α-cristobalite SiO2(101) slab bearing 4.9 single silanols (≡Si-OH) per square nanometer of surface, band of the Hf-O stretch of O bonded to Hf and Mg (mixed with the Mg-O stretch of O bonded to Hf and Mg; one mode per cell) at the reacting site after the step Mg-O-H* + HfCl4 → Mg-O-HfCl3* + HCl (earlier: MgCp2 binds at O-H and loses Cp as CpH, then H2O replaces the grafted group's Cp with OH, releasing CpH), 1.6 nm² surface cell; rev-vdW-DF2 (remark: the product may have lower forms); mean length of the stretching bonds 1.836 Å